DFT results

Formula, Symmetry, Case, Functional, Remark, Result
BaAl2O4, P6322, +1.8% shear strain between [1-100] and [0001], DFT-PBEsol, without LO-TO splitting, highest-frequency Γ mode without LO–TO splitting 946 cm^-1
rhombohedral Pb₃Sn₂S₂Se₃, "R3m, No. 160", -, vdW-DF3-opt1, -, cell volume per atom 26.8 Å^3/atom